Calculations on triclinic KH3As4O12 (space group P1) with r²SCAN shifted to the HSE06 gap yield a n(589 nm) at 39° from the a axis of 1.69, a n (λ = 589 nm, E at 47° to b) of 1.71 and a refractive index at 35° from [001] at a wavelength of 589 nm of 1.72.